Task: estimate the PBEsol result for one Au adatom at the triangular-microfaceted B step of the Zr(0001) surface.
Answer: minimum Zr distance at the step's foot 2.82 Å and Hirshfeld local magnetic moment magnitude at the bottom of the step 0.00 Bohr magnetons